DFT results

PET-OMAD-S (machine-learned potential) run on In3AlN4 in Pm, #6, -2% uniaxial strain along [100] finished: strain energy per atom = 3.736 meV/atom, applied uniaxial stress (σ > 0 for tension) = -4.131 GPa
r2SCAN0 run on GeSiO4 in Cmmm, #65, +2% uniaxial strain along [010] (remark: doubtful: it includes the strain energy of another functional's geometry) finished: strain energy per atom = 11.80 meV/atom
MACE-MPA-0 (machine-learned potential) run on Sr3ZrTiRuO9 in P3m1, -2.4% uniaxial strain along [0001], other dimensions held finished: strain energy per atom = 5.620 meV/atom, applied uniaxial stress (σ > 0 for tension) = -5.846 GPa
PET-OMat-S (machine-learned potential) run on cubic BaSnO3 in Pm-3m, -1.5% uniaxial strain along [001], other dimensions held finished: strain energy per atom = 2.689 meV/atom, applied uniaxial stress (σ > 0 for tension) = -4.004 GPa
PBEsol run on GaAl3O6 in R3, #146, +1.5% shear strain between [11-20] and [1-100] finished: strain energy per atom = 0.880 meV/atom, shear component of the stress tensor = 2.123 GPa
LAK run on Pb4SnSe5 in I4/mmm, #139, -1% biaxial strain in the (001) plane finished: strain energy per atom = 2.402 meV/atom, average in-plane stress (tensile positive) = -1.270 GPa
PET-MAD-S 1.6 (machine-learned potential) run on Th3Al2 in P4/mbm, #127, +3% biaxial strain in the (001) plane finished: strain energy per atom = 5.411 meV/atom, average in-plane stress (tensile positive) = 1.475 GPa
PET-OMAD-S (machine-learned potential) run on Cu6SbAsS8 in Pm, -2.4% biaxial strain in the (100) plane finished: strain energy per atom = 9.715 meV/atom, average in-plane stress (tensile positive) = -3.606 GPa
PET-MAD-S 1.6+D3(BJ) (machine-learned potential) run on vacancy-ordered double perovskite Rb2PtI6, -1.5% biaxial strain in the (001) plane finished: strain energy per atom = 1.119 meV/atom, average in-plane stress (tensile positive) = -0.331 GPa
PET-OMat-S (machine-learned potential) run on mu-Nb6Co7, +3% biaxial strain in the (0001) plane finished: strain energy per atom = 24.96 meV/atom, average in-plane stress (tensile positive) = 8.925 GPa
GFN1-xTB (tight binding) run on WMo3S8 in P-6m2, #187, -2.4% biaxial strain in the (0001) plane (remark: doubtful: it relaxed to a cell whose proportions differ from the given one's by over 8%) finished: strain energy per atom = 13.14 meV/atom, average in-plane stress (tensile positive) = -5.235 GPa
optB88-vdW run on rhombohedral LaAlO3, +1.6% biaxial strain in the (0001) plane finished: strain energy per atom = 6.638 meV/atom, average in-plane stress (tensile positive) = 6.245 GPa
PET-OMat-S (machine-learned potential) run on 2H-SiC, +1.5% biaxial strain in the (0001) plane, other dimensions held finished: strain energy per atom = 8.384 meV/atom, average in-plane stress (tensile positive) = 8.259 GPa
rigid-ion Morse (force field) run on Mg2SiO4 in Fd-3m, -3% biaxial strain in the (001) plane finished: strain energy per atom = 19.46 meV/atom, average in-plane stress (tensile positive) = -11.42 GPa
PET-MAD-S 1.6 (machine-learned potential) run on SrCa3Hg2Sn2 in P-4m2, #115, +1.5% uniaxial strain along [001] finished: strain energy per atom = 1.691 meV/atom, applied uniaxial stress (σ > 0 for tension) = 1.241 GPa
PBE run on Hf2ZrNbO8 in Pmm2, #25, -2.4% biaxial strain in the (010) plane finished: strain energy per atom = 11.91 meV/atom, average in-plane stress (tensile positive) = -7.556 GPa
PET-OMAD-S (machine-learned potential) run on hcp Ru in P63/mmc, +3% biaxial strain in the (10-10) plane, other dimensions held finished: strain energy per atom = 54.65 meV/atom, average in-plane stress (tensile positive) = 20.23 GPa
r2SCAN+D3(BJ)-ATM run on CaO, +3% biaxial strain in the (001) plane finished: strain energy per atom = 18.38 meV/atom, average in-plane stress (tensile positive) = 6.657 GPa
r²SCAN run on Ca2Cr2O5 in Pbam, #55, +2% biaxial strain in the (001) plane (remark: not the ground state; doubtful) finished: strain energy per atom = 5.768 meV/atom
LDA run on InBN2 in Cm, #8, +3% uniaxial strain along [010], other dimensions held finished: strain energy per atom = 15.85 meV/atom, applied uniaxial stress (σ > 0 for tension) = 14.75 GPa
r2SCAN+rVV10 run on gray selenium (Se), -1% biaxial strain in the (0001) plane finished: strain energy per atom = 0.549 meV/atom, average in-plane stress (tensile positive) = -0.226 GPa
PET-OMat-S (machine-learned potential) run on Hf2Ti3N5 in I4/mmm, #139, +3.6% uniaxial strain along [001] finished: strain energy per atom = 16.42 meV/atom, applied uniaxial stress (σ > 0 for tension) = 12.76 GPa
r²SCAN run on Y2O3 in P-42_1c, #114, +2.4% biaxial strain in the (110) plane finished: strain energy per atom = 7.461 meV/atom, average in-plane stress (tensile positive) = 2.988 GPa
rigid-ion Morse (force field) run on MgZn3O4 in Amm2, #38, -3.6% biaxial strain in the (010) plane, other dimensions held finished: strain energy per atom = 35.75 meV/atom, average in-plane stress (tensile positive) = -14.19 GPa
PBEsol run on Ba3RhNbO7 in I4mm, -1.2% biaxial strain in the (100) plane finished: strain energy per atom = 3.609 meV/atom, average in-plane stress (tensile positive) = -3.192 GPa
PET-OMat-S (machine-learned potential) run on NbOS, sheet, +1.2% biaxial strain in its plane finished: strain energy per atom = 4.634 meV/atom, average in-plane stress σ2D (+ tensile, − compressive) = 2.116 N/m
PBEsol run on alpha-quartz SiO2 in P3_221, #154, +1% biaxial strain in the (0001) plane, other dimensions held finished: strain energy per atom = 0.497 meV/atom, average in-plane stress (tensile positive) = 0.763 GPa
PET-OMat-S (machine-learned potential) run on Au3Cu3Sn2 in Amm2, #38, +2.25% shear strain between [001] and [100] (remark: doubtful: it relaxed to a cell whose proportions differ from the given one's by over 8%) finished: strain energy per atom = 0.960 meV/atom, shear component of the stress tensor = 0.781 GPa
PET-OMAD-S (machine-learned potential) run on NbMo2 in P-3m1, #164, +1.2% biaxial strain in the (0001) plane finished: strain energy per atom = 3.473 meV/atom, average in-plane stress (tensile positive) = 2.962 GPa
SevenNet-l3i5 (machine-learned potential) run on In10SbP3As6 in P1, #1, +4.5% shear strain between [001] and [100] finished: strain energy per atom = 5.216 meV/atom, shear component of the stress tensor = 1.277 GPa
PBEsol run on Hf7V in P-6m2, #187, +2% biaxial strain in the (0001) plane, other dimensions held (remark: doubtful) finished: strain energy per atom = 13.06 meV/atom, average in-plane stress (tensile positive) = 4.814 GPa
MACE-MPA-0 (machine-learned potential) run on Ni3Ga2Sn2 in Cm, #8, +2% uniaxial strain along [100], other dimensions held finished: strain energy per atom = 2.686 meV/atom, applied uniaxial stress (σ > 0 for tension) = 2.557 GPa